Crystal  System  Theory  Remark  Result
Si₄₆N₃₂C₂₆H₂₈ model of a-SiCN:H at 21 at% H  reaction Si-N + NH3 → Si-NH2 + H-N of one molecule with one Si-N bond, at one 1.73 Å bond picked as typical, with the attacked Si bonded to 1 H, 2 N and 1 C, and the leaving N to 3 Si at angles of 123° and 126° to the bond, in the product  r2SCAN+rVV10  the glass is a bond-switching model; other bonds change too; the attacked bond doesn't fully break  r(Si_attacked–N_leaving) 1.93 angstrom; internuclear distance r between the attacked silicon and the nitrogen of the attacking molecule 1.90 angstrom; distance of the transferred hydrogen atom from the molecule's nitrogen atom 2.11 angstrom; r(leaving N···transferred H) 1.02 angstrom
silicon-rich a-SiN:H ([H] = 13 at.%, cell composition Si₅₂N₅₆H₁₆)  reaction Si-N + NH3 → Si-NH2 + H-N of one molecule with one Si-N bond, at one 1.71 Å bond picked as typical, with the attacked Si bonded to 1 H and 3 N, and the leaving N to 3 Si at angles of 115° and 118° to the bond, in the product  r2SCAN+rVV10  the glass is a bond-switching model; other bonds change too; the attacked bond doesn't fully break  r(Si_attacked–N_leaving) 2.01 angstrom; internuclear distance r between the attacked silicon and the nitrogen of the attacking molecule 1.82 angstrom; distance of the transferred hydrogen atom from the molecule's nitrogen atom 2.74 angstrom; r(leaving N···transferred H) 1.03 angstrom
Si₄₄N₆₂H₂₆ supercell representing amorphous SiN:H with 20 at% H  reaction Si-N + H2 → Si-H + H-N of one molecule with one Si-N bond, at one 1.78 Å bond picked for a low product, with the attacked Si bonded to 4 N, and the leaving N to 3 Si at angles of 124° and 124° to the bond, in the product  r2SCAN+rVV10  the glass is a bond-switching model  r(Si_attacked–N_leaving) 2.52 angstrom; Si–H attack distance (target atom to the attacking atom of the molecule) 1.46 angstrom; r(attacking H···transferred H) 3.16 angstrom; r(leaving N···transferred H) 1.03 angstrom
amorphous Si₃N₄ network  reaction Si-N + HF → Si-F + H-N of one molecule with one Si-N bond, post-reaction configuration for one typical 1.74 Å bond, original first shell of the attacked Si: 4 N, of the leaving N: 3 Si at 109° and 130° to the bond  r2SCAN+rVV10  a learned potential made the glass; the molecule splits at another bond first; the attacked bond doesn't fully break  r(Si_attacked–N_leaving) 1.90 angstrom; internuclear distance r between the attacked silicon and the fluorine of the attacking molecule 1.73 angstrom; distance of the transferred hydrogen atom from the molecule's fluorine atom 1.89 angstrom; r(leaving N···transferred H) 1.03 angstrom
H-containing amorphous SiOCN (11 at.% H, simulated as Si₄₀O₄₀N₁₈C₁₀H₁₄)  reaction Si-N + HCl → Si-Cl + H-N of one molecule with one Si-N bond, at one 1.75 Å bond picked for a low product, with the attacked Si bonded to 2 O and 2 N, and the leaving N to 3 Si at angles of 125° and 126° to the bond, in the product  r2SCAN+rVV10  the glass is a bond-switching model  r(Si_attacked–N_leaving) 3.23 angstrom; internuclear distance r between the attacked silicon and the chlorine of the attacking molecule 2.00 angstrom; distance of the transferred hydrogen atom from the molecule's chlorine atom 3.28 angstrom; r(leaving N···transferred H) 1.01 angstrom
Si₃₆N₂₂C₂₈H₅₄ model of a-SiCN:H at 39 at% H  reaction Si-N + NH3 → Si-NH2 + H-N of one molecule with one Si-N bond, at one 1.72 Å bond picked as typical, with the attacked Si bonded to 3 N and 1 C, and the leaving N to 1 H and 2 Si at angles of 118° and 128° to the bond, at the transition state  r2SCAN+rVV10  the glass is a bond-switching model; other bonds change too; the highest of 2 saddles  r(Si_attacked–N_leaving) 1.84 angstrom; internuclear distance r between the attacked silicon and the nitrogen of the attacking molecule 2.69 angstrom; distance of the transferred hydrogen atom from the molecule's nitrogen atom 1.96 angstrom; r(leaving N···transferred H) 1.04 angstrom
amorphous Si₂N₂O network  reaction Si-N + HF → Si-F + H-N of one molecule with one Si-N bond, at one 1.75 Å bond picked as typical, with the attacked Si bonded to 2 O and 2 N, and the leaving N to 3 Si at angles of 131° and 132° to the bond, at the transition state  r2SCAN+rVV10  a learned potential made the glass  r(Si_attacked–N_leaving) 1.94 angstrom; internuclear distance r between the attacked silicon and the fluorine of the attacking molecule 1.94 angstrom; distance of the transferred hydrogen atom from the molecule's fluorine atom 1.30 angstrom; r(leaving N···transferred H) 1.15 angstrom